DFT results

compound, method, remark, length of the reacting Ru–Cl bond in the first reactant [Å], "Ru-Cl Mayer BO (reacting bond, reactant 1)", Ru Hirshfeld charge (first reactant) [e]
ligand redistribution RuCl₄(g) + Al(C₂H₅)₃(g) → Ru(C₂H₅)Cl₃(g) + Al(C₂H₅)₂Cl(g), ωB97X-D3(BJ), a ground state's spin is unsure, 2.16, 1.10, 0.51